{"formula": "MgS2", "sg": "No. 166", "case": "(11-20)-oriented surface, t_film = 5.9 Å", "xc": "DFT-r2SCAN", "remark": "doubtful: it includes the strain energy of another functional's geometry", "E_surf [J m⁻²]": 0.71}
{"formula": "rhombohedral FLaO", "case": "(0001)-oriented surface, t_film = 6.7 Å", "xc": "SevenNet-0 (machine-learned potential)", "E_surf [J m⁻²]": 0.79}
{"formula": "CdMg2O4Zn", "sg": "No. 99", "case": "(110)-oriented surface, t_film = 8.8 Å", "xc": "DFT-PBEsol", "E_surf [J m⁻²]": 0.64}
{"formula": "alpha-quartz O2Si", "sg": "No. 152", "case": "(0001)-oriented surface, t_film = 12.7 Å", "xc": "PET-OMAD-S (machine-learned potential)", "E_surf [J m⁻²]": 2.34, "experiment": "O2Si (quartz, P3121): mean surface energy = 0.78 J/m² (powder)"}
{"formula": "CoNi2Si6", "sg": "No. 164", "case": "(10-10)-oriented surface, t_film = 13.0 Å", "xc": "DFT-PBEsol", "E_surf [J m⁻²]": 1.82}
{"formula": "NbP", "sg": "No. 109", "case": "(110)-oriented surface, t_film = 8.2 Å", "xc": "DFT-PBEsol", "E_surf [J m⁻²]": 2.49}
{"formula": "WMo2", "sg": "P-3m1", "case": "(10-10) surface, 3.8 Å film", "xc": "EAM (force field)", "E_surf [J m⁻²]": 2.61}
{"formula": "BiSi2TaO8", "sg": "I-4m2", "case": "(100) surface, 3.4 Å film", "xc": "MACE-MPA-0 (machine-learned potential)", "E_surf [J m⁻²]": 0.69}